Calculated properties

bare monoclinic ZrO2(001), etch step NF3(g) → F (on 2 Zr) + NF2 (near the surface, with no covalent bond to it) (NF3 breaking its N-F bond), 1.07 nm² cell; r²SCAN+rVV10 (remark: the surface is metastable, as it has a lower form); zero-point energy contribution to the activation energy from the adsorbed state -0.03 eV; zero-point energy correction to the transition-state energy, relative to the separated reactants -0.01 eV; zero-point correction to the adsorption energy before reaction 0.02 eV; ΔE_ZPE for the reaction, from isolated reactants to product -0.03 eV
H interstitial near the amorphous La2O3/amorphous HfO2 interface, 5.3 Å deep in the a-La2O3 layer measured from interface 2, with bonds to 1 La and 1 O when charged +1, and to 3 La when charged -1; HISS (remark: one site in one model; a metastable level in HSE06; includes a wider rearrangement of the stack; the H stays a proton, with its electrons on the stack's own atoms; the same calculation in HSE06 missed its lab check); trap energy ET − EV for the +1/0 transition, with respect to the a-La2O3 valence band 4.44 eV; trap energy ET − EV for the 0/-1 transition, with respect to the a-La2O3 valence band 2.39 eV
monoclinic hafnium oxide, Os-for-Hf substitution, charge +3, spin 1/2, about C1 symmetry, nucleus: O with 1 Os at 1.95 Å and 3 Hf at 2.23 to 2.37 Å, 1.95 Å from the atom with the most spin; HSE06 hybrid DFT; ¹⁷O principal hyperfine coupling constant (smallest in magnitude) 3.62 MHz; ¹⁷O principal hyperfine coupling constant (middle by magnitude) 9.08 MHz; ¹⁷O principal hyperfine coupling constant (largest in magnitude) -23.4 MHz; core contribution to the ¹⁷O Fermi contact term 5.38 MHz
CoAl (cobalt aluminide) (Pm-3m), (110) equi-biaxial tensile straining with free Poisson relaxation perpendicular to the plane; r2SCAN meta-GGA (remark: not checked against measurements; run without spin, though a magnetic state lies lower at the highest stress); ideal biaxial tensile strength σid (first peak in true stress) 27.0 GPa; engineering strain at the ideal biaxial strength 13.1 %; theoretical strength as a fraction of the biaxial elastic modulus 0.060
a shorted capacitor of wurtzite Zn0.67Mg0.33O (0001) between Ti-ended TiC(111) electrodes, 8 cation planes thick, ordered alloy with zigzag chains of the rarer cation, rock-salt TiC strained to fit the film, single domain, at the interface that the polarization points toward; r²SCAN+rVV10 (remark: not checked against measurements; the electrode is strained by up to 6.1%; an interface reacted); density of atomic contacts across the interface between film-side Mg and electrode-side Ti 11.0 per nm²; minimum d(Mg–Ti) across the interface (film Mg, electrode Ti) 3.45 Å; average contact length d_avg from magnesium in the film to titanium in the electrode 3.49 Å
a-In–Ga–Zn–O with cation ratio In:Ga:Zn = 1:3:6, O atom (bonded to 2 Ga and 1 Zn at 1.83 to 1.94 Å), melt-quench model no. 7, without defects; LAK on r²SCAN geometries (remark: such values missed their lab check; a learned potential made the glass); ¹⁷O quadrupolar coupling constant C_Q 5.34 MHz
a free-standing (010) film of 6 cation layers cut from polar orthorhombic (Pca21) ZrO2, polar axis c, 2×1 cell, bare, doped with 2 Al for Zr and 1 O vacancy per 54 Å² cell, dopants in the outermost cation layer; r²SCAN+rVV10 (remark: not checked against measurements; the k-mesh can miss a band edge); IP (surface near the dopants) 7.45 eV; ionization energy I of the face farther from the dopants 8.01 eV; depth of the conduction band minimum below the vacuum level of the face near the dopants 3.41 eV; E_vac − E_CBM at the far surface 3.97 eV; calculated band-gap energy (counting any surface states) 4.04 eV
gaseous CuCp(N2), name: (cyclopentadienyl)(dinitrogen)copper; G0W0@ωB97X-D3(BJ)//ωB97X-D3(BJ) (remark: not checked against measurements); electron binding energy of occupied level 1, numbered downward from the highest with degenerate levels taken together 7.7 eV; electron binding energy of occupied level 2, numbered downward from the highest with degenerate levels taken together 9.8 eV; electron binding energy of occupied level 3, numbered downward from the highest with degenerate levels taken together 10.1 eV; electron binding energy of occupied level 4, numbered downward from the highest with degenerate levels taken together 10.5 eV; electron binding energy of occupied level 5, numbered downward from the highest with degenerate levels taken together 12.7 eV; electron binding energy of occupied level 6, numbered downward from the highest with degenerate levels taken together 13.0 eV
amorphous indium gallium oxide with an atomic In:Ga ratio of 3:1, In atom (bonded to 5 O; to 6 O without the defect; 2.37 Å from the defect) at an O vacancy (charge 0; the missing O was bonded to 3 In and 1 Ga; nearest metals In at 1.5 Å, In at 2.4 Å, Ga at 2.5 Å, In at 2.6 Å and In at 2.8 Å); r2SCAN meta-GGA (remark: not checked against measurements; a learned potential made the glass; it may ionize in a larger cell; includes a lasting rearrangement of the glass; with the core hole its sign may differ); initial-state In 1s core-level binding energy shift relative to the In average in the defect-free film 0.15 eV; change in the atom's initial-state In 1s binding energy on introducing the defect 0.16 eV
NbN (niobium nitride) (P-6m2), vacancy-mediated Ga diffusion, on the N sublattice, in a pair with one N vacancy; r2SCAN meta-GGA; QTAIM (Bader) net atomic charge of Ga at the saddle point -0.78 e; magnetic moment of Ga at the transition state 0 μB; relaxation volume ΔV_rel at the transition state 14.8 Å³; minimum Ga-Nb distance at the transition state 2.33 Å; minimum Ga-N distance at the transition state 2.95 Å
amorphous indium zinc oxide with an atomic In:Zn ratio of 2:1, In atom (bonded to 6 O; 2.80 Å from the defect) at interstitial H (charge -1; as a hydroxyl; nearest metals Zn at 2.4 Å, Zn at 2.6 Å, In at 2.7 Å, In at 2.8 Å and In at 2.8 Å); r2SCAN meta-GGA (remark: not checked against measurements; a learned potential made the glass; it may ionize in a larger cell; metals trap two of the electrons, and in HSE06 such forms are almost never as stable as charge +1; without the cell's charged background, about 0.2 eV higher per unit of positive charge; with the core hole its sign may differ); initial-state In 1s core-level binding energy shift relative to the In average in the defect-free film 0.41 eV; change in the atom's initial-state In 1s binding energy on introducing the defect 0.24 eV
Se-doped AlP (F-43m, 7.6×10²⁰ cm⁻³, 3.12% of P sites substituted), periodically doped with neutral impurities, r2SCAN cell parameters from before doping, excluding SOC; r2SCAN meta-GGA (remark: not checked against measurements); dopant-induced shift of the lowest CBM sublevel -0.151 eV; CB-edge spectral weight in the lowest split level 33 %; ΔE of the second-lowest split CBM level (doped minus undoped) 0.007 eV; Bloch spectral weight of the next-to-lowest level of the split CB edge 67 %
clean AlN(11-20), reaction Zn(C2H5)2(g) → ZnC2H5* + C2H5* (dissociative adsorption; ZnC2H5 goes to the N atom and C2H5 to the Al atom) at two bonded surface atoms (bare Al and bare N), 1.07 nm² cell; HSE06-D3(BJ)//r²SCAN+rVV10 (remark: not checked against measurements; the path is probably at a poor site); product energy relative to the isolated reactants -1.96 eV
α-cristobalite SiO2(101) with a single-silanol density of 4.9 nm⁻², reaction O-H* + SiMe2Cl2 → O-SiMe2Cl* + HCl (first ligand exchange), slab area 1.63 nm² per cell; HSE06-D3(BJ)//r²SCAN+rVV10 (remark: r2SCAN+rVV10 missed its lab check on barriers); barrier height ΔE‡ referenced to the adsorbed reactant state 0.96 eV; energy of the activated complex with the isolated reactants taken as zero 0.32 eV; reverse barrier from the adsorbed products 0.99 eV; overall Ea (max. rise from any state to a later state, incl. desorption) 0.96 eV
orthorhombic Hf0.5Zr0.5O2(100) on amorphous Al2O3, Hf atom (bonded to 6 O at 2.08 to 2.34 Å; 2.1 Å from the defect's centre; 1.1 Å into the orthorhombic Hf0.5Zr0.5O2 from the interface) at an O vacancy (charge -1; spin moment 1 μB; at the interface) in a stack; HSE06 hybrid DFT (remark: one small model of the interface; the alloy is an ordered stand-in); ground-state Hf partial charge from intrinsic atomic orbitals 1.36 e
amorphous gallium zinc oxide with an atomic Ga:Zn ratio of 2:1, O atom (bonded to 2 Ga and 1 Zn at 1.82 to 2.05 Å), melt-quench model no. 8, without defects; r²SCAN with semicore states (remark: such values missed their lab check; a learned potential made the glass; the sign means little, as η is near 1); ¹⁷O quadrupolar coupling constant C_Q 4.88 MHz
HfSiO4 (hafnium silicate) (I4_1/amd), Cu-for-Hf substitution, charge -1, spin 1, about C2v symmetry, nucleus: O with 1 Si at 1.63 Å and 2 Hf at 2.13 to 2.29 Å, 4.44 Å from the atom with the most spin, mean of 2 alike; HSE06 hybrid DFT; ¹⁷O principal hyperfine coupling constant (smallest in magnitude) -0.51 MHz; ¹⁷O principal hyperfine coupling constant (middle by magnitude) -0.55 MHz; ¹⁷O principal hyperfine coupling constant (largest in magnitude) -4.13 MHz; core contribution to the ¹⁷O Fermi contact term 0.90 MHz
interstitial H in amorphous In-Sn-Zn oxide (In:Sn:Zn = 3:1:2), mean over sites; r2SCAN meta-GGA (remark: a learned potential made the glass; not checked against measurements; some of its traps are shallow in r2SCAN, and may ionise in a larger cell); formation energy difference ΔEf (OH adjacent to two trapped electrons − hydride, q = -1) -0.51 eV
N on Si's site near the interface of pseudomorphic Si0.75Ge0.25 on Si(001), at a depth of 3.1 Å in the Si0.75Ge0.25 from interface 1; r2SCAN meta-GGA (remark: one site in one model; the same calculation in HSE06 missed its lab check); thermodynamic charge transition level ε(0/-1) referenced to the Si0.75Ge0.25 valence band maximum 0.38 eV
initially unpassivated silicon (111), 2×2 adatom model with rest atoms, after adsorbing 5.2 iodine atoms per nm², removal of one surface atom as SiI2(g), 1.53 nm^2 surface supercell; RPBE//r²SCAN+rVV10 (remark: not checked against measurements; a rebuilt layer, which a real surface needn't reach; an upper bound); ΔE_rem (minimum over sites found, any ligands supplied by the surface) 2.37 eV
a 4-atom Sn cluster on bare TiC(100), lowest heaped or upright form; r²SCAN+rVV10; shortest Sn-Sn distance in the cluster 2.85 Å; nearest-neighbor distance to a surface C atom 2.24 Å; Σq_Bader over the cluster atoms 0.64 e; cluster net spin magnetic moment from Hirshfeld analysis 0.0 μB; cluster–substrate binding energy excluding the relaxation of the detached cluster (positive = bound) 5.72 eV
pristine Ru(0001) slab, band of the antisymmetric C-H stretch of CH3 bonded to N (2 modes per cell) at the reacting site before the step NMe2* + H* → HNMe2 (earlier: HNMe2 dissociates at a bond to H), supercell cross-section 1.0 nm²; r²SCAN+rVV10 (remark: not checked against measurements); IIR per cell (E ⊥ surface) 0.0 km/mol
pristine rhodium (111) substrate, Ga atom (in ClGa; bonded to Cl, and to 3 Rh of the surface) of reacted GaCl3 (split into ClGa (on Rh) and 2 × Cl (on Rh)), at a coverage of 1.01/nm²; PBEsol ΔSCF on r²SCAN+rVV10 geometries (remark: its lab check passed, but had no case like this; its calibration, in a metal, may not carry over; other products may be lower); Ga 2p3/2 binding energy (referenced to the Fermi level, calibrated to one measured line) 1116.39 eV
HNMe2 adsorbed on hydroxylated α-Al2O3(0001), with 5.1 terminal OH and 5.1 bridging OH per nm², coverage 0.73 × 10¹⁴ cm⁻², molecular state; RPBE-D3//r²SCAN+rVV10 (remark: not checked against measurements; at best metastable, as a reacted form is lower in r2SCAN+rVV10; a bond of the surface opens); adsorption energy, negative when adsorption is favourable -1.21 eV
amorphous indium zinc oxide with an atomic In:Zn ratio of 1:2, Zn atom (bonded to 4 O; 3.34 Å from the defect) at interstitial H (charge -1; as H on metal; nearest metals Zn at 1.7 Å, Zn at 2.0 Å, In at 2.0 Å, In at 2.8 Å and Zn at 3.3 Å); LAK on r²SCAN geometries (remark: such values missed their lab check; a learned potential made the glass; it may ionize in a larger cell; usually not the lowest form at this charge); ⁶⁷Zn NQCC (C_Q) 13.3 MHz
polar orthorhombic (Pca21) HfO2 with Al on 6.25% of the cation sites and H on 3.12% of the anion sites, unstressed, a single quasi-random Hf30Al2O62H2 supercell, uniform P reversal in which polar and spacer layers trade places; r²SCAN+rVV10 (remark: another path to the same state is lower); transition-state cell volume normalized per cation site 34.63 Å³; calculated band-gap energy (at the transition state) 4.97 eV
reaction Ni(Me-amd)* → Ni(CH3NC(CH3)NCH2)* + H* on Ni/Si-terminated NiSi(010) (axes b < a < c), Me-amd: N,N'-dimethylacetamidinate; RPBE//rev-vdW-DF2 (remark: this method puts whole depositions too far uphill); reaction energy at infinite separation of the adsorbed species -0.56 eV
loss of one Br atom from adsorbed MoBr4 to the Mo(110) surface, leaving MoBr3* and Br*, at a hydrogen precoverage of 10.7 atoms per nm², cell cross-section 1.12 nm^2; harmonic transition-state theory on r²SCAN+rVV10//rev-vdW-DF2 (remark: the same calculation in rev-vdW-DF2 missed its lab check on clean surfaces' barriers; any barrier to entering the layer is left out; may be too fast, as any rise to the separated fragments isn't counted); log10(sr) at 300 °C, with sr the reactive sticking coefficient without blocking by the layer 0.0
Ag at the coincidence interface of Mo(110) with TiN(001), one solute atom per 0.84 nm², matched at 12:10 surface cells, rotated by 26.2°, TiN strained by -1.9% and -4.1%; RPBE (remark: the same calculation in r2SCAN missed its lab check; an idealized interface, with no sites tried inside the TiN; the fracture surfaces are metastable); change in Griffith work of interfacial separation per solute atom (Rice-Wang, negative if embrittling), solute on the molybdenum fracture surface -1.30 eV
Cl-doped InP (F-43m, 6.1×10²⁰ cm⁻³, 3.12% of P sites substituted), periodic array of neutral dopants, at the undoped r2SCAN+rVV10 lattice, site symmetry m, no spin-orbit coupling; TASK on r²SCAN geometries (remark: not checked against measurements; the host is distorted throughout the cell); calculated mean energy of the in-gap impurity band above the valence band maximum 0.27 eV; calculated lower edge of the impurity band (IB) in the bandgap relative to EV 0.22 eV; calculated in-gap impurity band maximum above the valence band edge 0.31 eV; fractional occupation of the impurity band in the band gap 100 %; degree of localisation on Cl of the impurity band in the gap 9 %; weight on the first coordination shell of Cl of the impurity band (IB) within the bandgap 32 %
zincblende Si0.5Ge0.5 (F-43m), Nb-for-Si substitution, an ordered alloy, charge -1, spin 1, about Td symmetry, nucleus: Nb with 4 Ge at 2.53 Å, part of the defect and with the most spin; DD-PBE0 on HSE06 geometries (remark: transition-metal guests' couplings missed their lab check; much of the isotropic part may be the PAW potential's error; the PAW potential put a test molecule's isotropic part far off; the orbital term is left out, and may be large); ⁹³Nb Fermi contact hyperfine coupling a_iso -15.5 MHz
a-In–Ga–Zn–O with cation ratio In:Ga:Zn = 1:1:4, O atom (bonded to 1 Ga and 2 Zn; 3.72 Å from the defect) at interstitial H (charge -1; as a hydroxyl; nearest metals Ga at 2.5 Å, Zn at 2.6 Å, Zn at 2.6 Å, Zn at 2.9 Å and Ga at 2.9 Å); r2SCAN meta-GGA (remark: not checked against measurements; a learned potential made the glass; it may ionize in a larger cell; metals trap two of the electrons, and in HSE06 such forms are almost never as stable as charge +1; without the cell's charged background, about 0.2 eV higher per unit of positive charge; with the core hole its sign may differ); initial-state O 1s core-level binding energy shift relative to the O average in the defect-free film -0.32 eV; change in the atom's initial-state O 1s binding energy on introducing the defect -0.01 eV